formula, symmetry, functional, remark, top zone-centre optical mode [1/cm]
Pb3Sb, Pm, DFT (LDA), without LO-TO splitting, 90
GaAl2BN4, P3m1, PET-OMAD-S (machine-learned potential), without LO-TO splitting, 1089